DFT results

tetragonal Pt5Mg2AsP (P4mm, tetragonal) / LDA (remark: doubtful: it includes the strain energy of another functional's geometry) / E_mix (ref. Mg2Pt5P2 and Mg2Pt5As2, both P4/mmm): 2.944 meV atom⁻¹